Calculated properties

Crystal	Symmetry	Method	Remark	θD^el [K]
KNaSbNbO6	F-43m	DFT (PBE)	-	671.1
Y₂ScAlN₄	P2/m, monoclinic	DFT (PBE)	-	650.2
ScAl₂InN₄	Cm, monoclinic	DFT (PBE)	doubtful	656.3
Mg3SnSe4	Pm-3m	MACE-MPA-0 (machine-learned potential)	-	288.8
Sc₂GaAlO₆	R3, rhombohedral	MACE-MPA-0 (machine-learned potential)	-	670.4
TiW2SnS8	C2/m	PET-MAD-S 1.6 (machine-learned potential)	-	286.5
Zn₃SeTe₂	P3m1, trigonal	PBEsol+D3	-	218.4
TiGeSi2O8	C2	DFT (PBEsol)	-	375.2
Cd3HgMgSe5	Cm	PET-OMat-S (machine-learned potential)	-	182.0
AlInP2	P-4m2	r2SCAN meta-GGA	-	394.9
HfMoO₅	Pmc2₁, orthorhombic	MACE-MPA-0 (machine-learned potential)	-	220.3
RhNi₄	Immm, orthorhombic	MACE-MPA-0 (machine-learned potential)	-	464.1
CaSiGe	R3m, rhombohedral	DFT (PBEsol)	-	418.8
ordered Sn₀.₅Si₀.₅Se₂	P2₁/c, monoclinic	MACE-MPA-0 (machine-learned potential)	-	200.4
H4NiPdS2O10	P-1	MACE-MPA-0 (machine-learned potential)	-	362.0
ordered HgTe₀.₅Se₀.₅	P4̄m2, tetragonal	SevenNet-l3i5 (machine-learned potential)	-	125.0
HfCoSi	F-43m	DFT (PBEsol)	-	309.4
ordered AlP₀.₆As₀.₄	Imm2, orthorhombic	PET-MAD-S 1.6 (machine-learned potential)	-	463.8
GaTaO4	Cmc21	SevenNet-0 (machine-learned potential)	-	374.9
MgHgZnTe₃	P3m1, trigonal	r2SCAN meta-GGA	-	174.2
ordered GaAs₀.₂Sb₀.₈	Imm2, orthorhombic	MACE-MPA-0 (machine-learned potential)	-	240.2
In₃PbAl₈	P3̄m1, trigonal	MACE-MPA-0 (machine-learned potential)	doubtful: it relaxed to a cell whose proportions differ from the given one's by over 8%	171.1
Hf₄TiSnSiGeO₁₆	Pmmm, orthorhombic	MACE-MPA-0 (machine-learned potential)	-	539.8
ordered GeTe₀.₇₅S₀.₂₅	R3m, rhombohedral	DFT (PBEsol)	-	250.7
Si₃GeSn₂	I4̄m2, tetragonal	DFT (PBEsol)	-	352.4
LaLuY₂O₆	Cm, monoclinic	MACE-MPA-0+D3(BJ) (machine-learned potential)	-	359.2
Co₃Ir	Pm3̄m, cubic	PET-OMat-S (machine-learned potential)	-	406.2
SnSi₃CGe₃	Cm, monoclinic	DFT (PBEsol)	doubtful	435.8
Hf₂SnSiO₈	I4̄m2, tetragonal	MACE-MPA-0+D3(BJ) (machine-learned potential)	-	413.7
AlIn₂GaN₄	Pm, monoclinic	GFN1-xTB (tight binding)	-	349.7
V₂CrFe	P4/mmm, tetragonal	DFT (PBEsol)	-	529.5
Hf2CO	R-3m	DFT (PBE)	-	423.6